Simulation summary

- Cu₂Mn₃TiS₈ (space group R3̄m, #166): r2SCAN d ln μ/d ln V of the magnetic moment μ 0.74, inverse volume compressibility 87.5 GPa
- Mn2CoAu (space group P4/mmm): r2SCAN maximum local spin magnetic moment μ_spin within a sphere 3.79 μB
- V₄Mo₂Al₃ (space group C2/m, #12): r2SCAN d ln μ/d ln V of the magnetic moment μ 9.15, inverse volume compressibility 147 GPa
- Rb2Na3CuAs2 (space group P63/mmc): r2SCAN+rVV10 EFG tensor eigenvalue Vzz for Rb -0.76 ×10²¹ V/m², EFG asymmetry parameter η at the Rb site 0.00, magnitude of the Rb quadrupole coupling constant 2.44 MHz, Rb NQR frequency ν_NQR (highest line) 1.22 MHz, EFG tensor eigenvalue Vzz for Cu -8.73 ×10²¹ V/m², EFG asymmetry parameter η at the Cu site 0.00
- CaLa₂TiO₆ (space group P2₁/c, #14): r2SCAN 11 component of the elastic stiffness tensor in Voigt notation 252 GPa, 12 component of the elastic stiffness tensor in Voigt notation 126 GPa, 13 component of the elastic stiffness tensor in Voigt notation 102 GPa, 22 component of the elastic stiffness tensor in Voigt notation 227 GPa, 23 component of the elastic stiffness tensor in Voigt notation 93.9 GPa, 33 component of the elastic stiffness tensor in Voigt notation 236 GPa
- Ba₃SiS₅ (space group I4/mcm, #140): r2SCAN+rVV10 energy offset between the first and second valence bands 0.21 eV
- Na3MnSb2Se6 (space group C2/m): r2SCAN Mn 3d projected DOS at the Fermi level (states/eV per Mn atom) 0.43, Sb 5s projected DOS at the Fermi level (states/eV per Sb atom) 0.41, Sb 5p projected DOS at the Fermi level (states/eV per Sb atom) 0.024, Se 4p projected DOS at the Fermi level (states/eV per Se atom) 0.71
- LaNiPdGe₂ (space group I4̄m2, #119): r2SCAN La 5d projected DOS at the Fermi level (states/eV per La atom) 0.76, La 4f projected DOS at the Fermi level (states/eV per La atom) 0.075, Ni 3d projected DOS at the Fermi level (states/eV per Ni atom) 0.96, Pd 4d projected DOS at the Fermi level (states/eV per Pd atom) 0.35, Ge 4s projected DOS at the Fermi level (states/eV per Ge atom) 0.046, Ge 4p projected DOS at the Fermi level (states/eV per Ge atom) 0.39